Computed values

We ran r2SCAN on Ge2 Ni1 Ru1 Y1 [No. 119] and found that its bare Drude plasma energy is 4.01 eV, its smallest principal value of unscreened ħω_p is 3.42 eV, its lowest bulk plasmon energy is 2.06 eV, its width Δ(ħω) of the transparency band above the plasmon is 0.00 eV, its plasmonic figure of merit −ε′/ε″ at 633 nm is 0.25 and its solar-weighted absorptance of an optically thick sample is 45 %.

When Cu6 In1 Zn5 [No. 65] is calculated with r2SCAN, the bare Drude plasma energy is 8.65 eV, the smallest principal value of unscreened ħω_p is 8.45 eV, the lowest bulk plasmon energy is 13.25 eV, the plasmonic figure of merit −ε′/ε″ at 633 nm is 1.5, the solar-weighted absorptance of an optically thick sample is 22 % and the VLT (10 nm film) is 39 %.

When Co1 Ni3 [No. 25] is calculated with r2SCAN, the bare Drude plasma energy is 6.69 eV, the smallest principal value of unscreened ħω_p is 6.46 eV, the plasmonic figure of merit −ε′/ε″ at 633 nm is 0.59, the solar-weighted absorptance of an optically thick sample is 27 %, the VLT (10 nm film) is 16 % and the bandwidth of hyperbolic dispersion is 0.00 eV.

We ran r2SCAN on Al1 Ru1 Zr1 [No. 63] and found that its bare Drude plasma energy is 4.72 eV, its smallest principal value of unscreened ħω_p is 3.86 eV, its lowest bulk plasmon energy is 17.65 eV, its solar-weighted absorptance of an optically thick sample is 45 %, its VLT (10 nm film) is 23 % and its bandwidth of hyperbolic dispersion is 0.00 eV.

We ran r2SCAN+rVV10 on O5 Pr9 Sb5 [No. 85] and found that its bare Drude plasma energy is 2.08 eV, its smallest principal value of unscreened ħω_p is 1.05 eV, its lowest bulk plasmon energy is 13.20 eV, its solar-weighted absorptance of an optically thick sample is 67 %, its VLT (10 nm film) is 39 % and its bandwidth of hyperbolic dispersion is 0.24 eV.

When BaAuGa2Ge [I-4m2] is calculated with r2SCAN, the bare Drude plasma energy is 3.62 eV, the smallest principal value of unscreened ħω_p is 2.53 eV, the lowest bulk plasmon energy is 11.78 eV, the plasmonic figure of merit −ε′/ε″ at 633 nm is 0.19, the solar-weighted absorptance of an optically thick sample is 37 % and the VLT (10 nm film) is 23 %.

When distrontium rhodate [No. 139] is calculated with r2SCAN, the bare Drude plasma energy is 2.77 eV, the smallest principal value of unscreened ħω_p is 0.16 eV, the lowest bulk plasmon energy is 1.30 eV, the width Δ(ħω) of the transparency band above the plasmon is 0.16 eV, the solar-weighted absorptance of an optically thick sample is 71 % and the VLT (10 nm film) is 72 %.

We ran r2SCAN on Ba2 In5 Mg5 [No. 47] and found that its bare Drude plasma energy is 4.33 eV, its smallest principal value of unscreened ħω_p is 3.97 eV, its lowest bulk plasmon energy is 10.04 eV, its plasmonic figure of merit −ε′/ε″ at 633 nm is 0.60, its solar-weighted absorptance of an optically thick sample is 32 % and its VLT (10 nm film) is 25 %.